[PBEsol] CoCu₂ (P3̄m1), -1.5% biaxial strain in the (0001) plane: magnetic moment per atom = 0.48 μ_B/atom
[r2SCAN] ZrHgS₂ (R3̄m): mean atomic volume = 26.0 A^3/atom